Computed values

[r2SCAN with HSE06 band edges] InN, interstitial manganese (Mnᵢ), chemical potentials referenced to the elemental phases (remark: an unsure finite-size correction; a lower state may be missing; not checked against measurements): formation energy (EF = Eg/2) = -0.15 eV, most stable charge state with the Fermi level at midgap = 2 e